DFT results

Formula	Space group	System	Theory	Mean NN distance [Å]	Slab thickness between the outermost nuclei [Å]	Minimum distance between any two atoms [Å]
WSiC2	P3m1	(11-20) surface, 4.7 Å film	GGA-PBE	1.876	3.261	1.825